Compound, Space group, Case, Theory, Remark, Result
NiAl (nickel monoaluminide), "Pm-3m, no. 221", "cleavage fracture on a (110) plane decorated with Al_Ni substitutional defects, 2.16 Al per nm² or 1 per 4 primitive cells of the plane, neutral cell, cut between atomic planes 2.02 Å apart, with Ni and Al outermost on both sides, with Al in the crystal before cleaving", DFT (r2SCAN), -, Al Bader charge 0.20 e; nearest-neighbor Al-Al distance 2.602 angstrom; dilation normal to the plane of the sheet 0.08 angstrom
gas-phase protolysis Pt(MeCp)(CH3)Cl2 + HCl → Pt(MeCp)Cl3 + CH4, -, -, PW6B95-D3(BJ)//ωB97X-D3(BJ), the same calculation in ωB97M-V missed its lab check on activation energies, enthalpy change at 298 K from the separated reactants to the singlet activated complex of step 2 of 2 140.9 kJ mol⁻¹
CHNH2 adsorbed on Al/Ru-terminated RuAl(110), -, -, optB88-vdW//rev-vdW-DF2, the same calculation in rev-vdW-DF2 missed its lab check, "ΔE_f (vs. CH4(g), NH3(g), H2(g)) 0.69 eV"
wurtzite gallium nitride, -, "In-F pair (InGa–FN), charge +1, spin 1/2, about Cs symmetry, nucleus: N with 3 Ga at 1.92 Å and 1 In at 2.12 Å, 2.12 Å from the atom with the most spin", hybrid DFT (HSE06), this charge is never the stable one, isotropic part of the nitrogen-14 hyperfine tensor 26.8 MHz; ¹⁴N anisotropic hyperfine constant b (A∥ = a + 2b) 4.04 MHz; e²Qq/h (¹⁴N) -0.28 MHz; EFG asymmetry (V_xx − V_yy)/V_zz 0.86; site spin magnetisation (Voronoi-cell integration) 0.083 electrons; PAW-sphere s spin population of the atom 0.009 electrons
NO_ads → N_ads + O_ads on the (111) surface of platinum, -, -, rev-vdW-DF2, not checked against measurements, "reaction energy E_rxn, non-interacting separate adsorbates -0.07 eV"
adsorbate-free Ru(0001), -, "band of the antisymmetric C-H stretch of CH3 bonded to N (2 modes per cell) at the reacting site after the step NMe2* → NMe* + CH3* (earlier: NMe2 is adsorbed alone), computational cell 1.0 nm² in area", DFT-PBEsol, the product may have lower forms, average length of the stretching bonds 1.105 angstrom
CH3OH* → CH2OH* + H* on Ir(111) at a MeCp precoverage of 1.9 nm⁻², -, slab area 1.61 × 10⁻¹⁴ cm² per cell, rev-vdW-DF2, -, "C-H separation at the saddle point for the dissociating bond 1.53 angstrom; abs(ν_imag) at the TS, rigid slab 754 cm^-1; Bader charge on the adsorbate in the transition state (net) 0.00 e; zero-point energy correction to the forward activation energy -0.12 eV"
amorphous HfO2 surface carrying 6.7 × 10¹⁴ OH/cm², -, "band of the symmetric Hf-O stretch of OH bonded to two Hf (mixed with the Hf-O stretch of OH bonded to Hf; one mode per cell) at the reacting site before the step O-H* + HfCl4 → O-HfCl3* + HCl, computational cell 1.2 nm² in area", DFT-PBEsol, "not checked against measurements; one small patch, and a learned potential made the glass; less sure, as it couples to atoms that were held", per-cell infrared absorption intensity for light polarized normal to the surface 15 km/mol
body-centered tetragonal niobium dioxide, "I4_1/a, no. 88", "C on the O site (CO), 16f Wyckoff site, 3 Nb neighbours, mean distance 2.04 Å", hybrid DFT (HSE06), a lower state may be missing; a charge may not be stable, transition level ε(0/-1) measured from the VBM 0.99 eV; transition level ε(0/-1) measured down from the CBM 0.51 eV; transition level ε(-1/-2) measured from the VBM 1.06 eV; transition level ε(-1/-2) measured down from the CBM 0.44 eV
stibnite Sb2S3, Pnma, interstitial C, r²SCAN+rVV10, -, "closest carbon–sulfur distance, charge state +4 1.68 angstrom; closest carbon–sulfur distance, charge state +2 1.80 angstrom; closest carbon–sulfur distance, charge state -2 1.74 angstrom"
"amorphous mixed oxide of indium, gallium and zinc in the atomic proportions 1:3:2", -, "O atom (neighbours Ga at 1.93 Å (which has 3 O), Ga at 1.97 Å (4 O), Zn at 2.10 Å (5 O), In at 2.27 Å (5 O); 2.87 Å from the defect) at an O vacancy (charge 0; the missing O was bonded to 2 Ga and 1 Zn; nearest metals Ga at 1.5 Å, Ga at 1.5 Å, Zn at 2.0 Å, Ga at 2.9 Å and Zn at 3.5 Å), spectrum broadened by 1 eV, photon energies calibrated using the experimental ZnO peak", r²SCAN with half a core hole, not checked against measurements; a learned potential made the glass, "σ_peak (O K-edge absorption, 1st of 3 peaks) 0.90 Mb; X-ray absorption cross-section σ at the 2nd of 3 O K-edge peaks 1.24 Mb; σ_peak (O K-edge XAS, peak 3 of 3) 1.21 Mb"
gas-phase dissociative ionization e⁻ + Ti(NMe2)3(O2CH) → Ti(NMe2)2(O2CH)⁺ + NMe2 + 2 e⁻, -, -, B2GP-PLYP-D3(BJ)//ωB97X-D3(BJ), not checked against measurements, thermochemical reaction threshold ΔE(0 K) 8.93 eV
α-germanium, -, "substitutional Ag impurity (AgGe), at the measured lattice, charge -2, spin 1/2, about Cs symmetry, nucleus: Ge with 3 Ge at 2.41 to 2.45 Å and 1 Ag at 2.43 Å, 3.95 Å from the atom with the most spin, mean of 2 alike", r²SCAN on HSE06 geometries, probably depends on the cell's size; sensitive to the k-mesh; the isotropic part lacks core polarization, isotropic ⁷³Ge hyperfine constant -19.9 MHz; anisotropic ⁷³Ge hyperfine coupling constant b (A∥ = a + 2b) -2.61 MHz
HfF4(-111) slab, -, "reaction Hf* + 4 F* + 2 Si(CH3)3(OCH3)(g) → Hf vacancy + HfF2(OCH3)2(g) + 2 SiF(CH3)3(g) at a top Hf atom (originally bonded to 6 F), periodic surface cell, 1.78 nm² in area", RPBE//r²SCAN+rVV10, r2SCAN+rVV10 missed its lab check on which materials etch, net reaction energy per atom removed 0.84 eV
amorphous Ga-Zn oxide (Ga:Zn = 1:2), -, "Zn atom (bonded to 4 O; 3.88 Å from the defect) at an O vacancy holding one H (charge -1; as H on metal; the missing O was bonded to 1 Ga and 3 Zn; nearest metals Zn at 1.8 Å, Zn at 1.9 Å, Ga at 2.3 Å, Zn at 2.4 Å and Zn at 3.3 Å)", DFT (r2SCAN), "such values missed their lab check; a learned potential made the glass; metals trap two of the electrons, and in HSE06 such forms are almost never as stable as charge +1; includes a lasting rearrangement of the glass", ⁶⁷Zn quadrupolar coupling constant C_Q 9.5 MHz; electric-field-gradient (EFG) asymmetry η 0.67
wurtzite BeO, P63mc, "interstitial H, net spin 0 μB at charge +1 and 1 μB at charge 0, in a metastable form at charge 0", DFT (r2SCAN), one charge is never the lowest (negative U); such energies were too low in their lab check, "vertical defect-to-conduction-band transition energy, initial charge 0 6.04 eV; E_em for hole capture at q = 0 (vertical, if radiative) 2.52 eV"
polar orthorhombic Hf0.5Zr0.5O2(111) thin film (space group Pca2_1) with platinum (111) top and bottom electrodes shorted together, -, "6 cation planes thick, ordered alloy, fcc Pt strained to fit the film, abrupt single-domain model, polarization counted from cubic fluorite, with 1 O added for each outermost cation at its top interface, at the top electrode", LDA on r²SCAN+rVV10 geometries, the same calculation in r2SCAN+rVV10 missed its lab check; an electrode reconstructed; includes any change in the interface's bonding, Δφ_Bn on switching P from pointing toward the electrode to pointing away from it -0.26 eV
adsorbate-free Co(0001), -, "surface Co atom (bonded to 9 Co, and to N of the adsorbate; 0.1 Å above the adsorbate-free surface's top heavy atom; one of 3 alike) beside the adsorbed product of the step NMe2* → NMe* + CH3* (earlier: NMe2 is adsorbed alone), adsorbate coverage of 1.19 per nm²", RPBE ΔSCF on r²SCAN+rVV10 geometries, "its lab check passed, but had no case like this; the product may have lower forms; about the mean of a spin-split line", ΔBE(Co 2p3/2) vs. the substrate peak -0.04 eV
low quartz (silica), -, "Li-B pair (Li_{i}–B_{Si}), charge -1, spin 1/2, about C1 symmetry, nucleus: O with 2 Si at 1.60 to 1.66 Å, 1.66 Å from the atom with the most spin", DD-PBE0 on HSE06 geometries, this charge is never the stable one, ¹⁷O isotropic hyperfine coupling constant -15.1 MHz; A_dip(¹⁷O) (A∥ = A_iso + 2A_dip) -2.00 MHz; ¹⁷O NQCC -5.59 MHz; site spin magnetisation (Voronoi-cell integration) 0.014 electrons
B1 lead sulfide, -, "Ni interstitial defect (Ni_{i}), using elemental reference phases for the atomic chemical potentials", rev-vdW-DF2 with HSE06 band edges, a lower state may be missing; not checked against measurements, formation energy for E_F in the middle of the band gap 1.24 eV; most stable charge state with the Fermi level at midgap 0.00 e
"second transition state in the aqueous cleavage of the Si-O bond of Si(OH)-O at a corner of the cube Si8O12, whose other corners bear H (a cluster model of SiO2) by HF", -, "3 further explicit waters, etchant at 1 mol/L, associative path; at this point: Si-O breaks and 2 H transfers", B3LYP-D4/C-PCM, -, distance between the central Si and the leaving O 1.970 angstrom; imaginary frequency magnitude 651 cm^-1
hydroxylated anatase TiO2(001) at a terminal OH coverage of 4.7 nm⁻², -, "N atom (bonded to 2 C and Si, and to Ti of the surface) of intact adsorbed trimethyl(pyrrolidino)silane, adsorbate coverage of 0.78 per nm²", r²SCAN ΔSCF on r²SCAN+rVV10 geometries, "not checked against measurements; the real surface's full reconstruction is left out; at best metastable, as a reacted form is lower", core-level N 1s binding-energy shift (relative to N bonded to 2 C and Si in gaseous SiMe3(NC4H8)) 0.54 eV; initial-state part of the N 1s shift (relative to N bonded to 2 C and Si in gaseous SiMe3(NC4H8)) 2.19 eV; final-state (screening) part of the N 1s shift (relative to N bonded to 2 C and Si in gaseous SiMe3(NC4H8)) -1.65 eV
transition state of the gas-phase protolysis MoO2I2 + CH3CH(CH3)OH → MoO2(CH3CH(CH3)O)I + HI, -, S = 0 pathway, ωB97X-D3(BJ), -, r_Mo–I (breaking bond) 3.25 angstrom; Mayer bond order of the breaking Mo–I bond 0.38; r_H–O (breaking bond) 1.35 angstrom; Mayer bond order of the breaking H–O bond 0.25; interatomic distance R(Mo-O) of the incipient bond 1.95 angstrom; BO_Mayer(Mo–O) of the forming bond 0.67
monoclinic HfO2(001) between Ti3AlC(001) electrodes, -, C atom (bonded to 5 Ti at 2.02 to 2.09 Å and 1 Al at 2.07 Å; bonded to the added Al; 2.1 Å into the electrode from the electrode's outer plane) at Al on Ti's site (in the electrode's outer plane) in a stack, LAK ΔSCF on r²SCAN geometries, atoms' shifts narrowly missed their lab check; one small model of the interface; the stack's own moments are left out, "C 1s BE (vs. E_F, calibrated to one measured line) 282.04 eV; C 1s BE shift vs. the mean BE inside the defect-free electrode 0.04 eV"